[PBEsol] MgOs2Ti (Cmmm): K_0 = 185 GPa
[PET-OMat-S (machine-learned potential)] Ru3CoRh2Al6 (Cmmm): formation enthalpy = -0.8 eV/atom
[LDA] IrO4Rb4 (I4/m), (100)-oriented surface, t_film = 12.2 Å (remark: not the ground state): total magnetic moment per atom = 0.3 μ_B/atom
[r²SCAN] RaTe (Fm-3m), (001)-oriented surface, t_film = 10.7 Å: electron affinity (EA) = 2.1 eV
[r²SCAN] C3Cu2S3 (P-1), substitutional Re on the S site (site 1 of 3), substitution level 1/12: energy of substitution = 4.9 eV
[HSE06] Cd2Hg3STe4 (Cm), neutral Te vacancy (site 4 of 4), 30-atom cell, from the pure elements: defect formation enthalpy ΔH_f = 1.2 eV
[PBEsol] ordered In0.2Ga0.6Al0.2P (Imm2), (100)-oriented surface, t_film = 5.9 Å: surface energy σ = 0.9 J m-2
[BEEF-vdW] ordered Zr0.8Ti0.2In (P4/mmm), (110)-oriented surface, t_film = 4.4 Å (remark: doubtful: it includes the strain energy of another functional's geometry): surface energy σ = 1.3 J m-2
[HSE06] BaPb4Te5 (Immm): formation enthalpy = -0.8 eV/atom
[PBEsol] Al2AuBaGe (I4mm): K_0 = 71 GPa
[HSE06] Ge3LaNi (I4mm), substitutional Si on the Ge site (5-fold site), substitution level 1/15: density of electronic states g(E) within roughly 0.4 eV on either side of the Fermi level = 0.201 states/eV per atom
[PBEsol] Co3Fe4, (001) thin film, ≈10-Å-thick layer, film plane {100} in the underlying cubic frame, outermost Fe exchanged for Cr: total magnetic moment per atom = 2.3 μ_B/atom